DFT-HSE06 run on amorphous Si2N2O, point defect Eu_Si (remark: this method missed its lab check in oxides; a learned potential made the glass) finished: spread (1σ) across sites of the vertical defect level above E_v for charge -1 to -2 = 0.45 eV, spread (1σ) across sites of the vertical defect level above E_v for charge -2 to -1 = 0.49 eV